First-principles data

r2SCANh predicts that B3 AlP has a computed electronic band gap of 2.43 eV. As measured, it has a band gap of 2.45 eV (300 K, indirect). WC gives TaVC2 (P-6m2) (on the lattice of TaNbC2) a net spin moment of 0.21 μB per atom.